When AgAlSe2 (space group P3m1) (-1.5% strain applied along the [1-100] axis) is calculated with evGW0@r2SCAN, the calculated band gap Eg is 2.0 eV. Experimentally, unstrained AgAlSe2 (chalcopyrite, I-42d) has a band gap of 2.55 eV.
When KO4Cl (space group I-42m) is calculated with HSE06, the calculated band gap Eg is 7.7 eV. In the lab, KO4Cl (Pnma) shows a band gap of 6.0 eV (approximate value).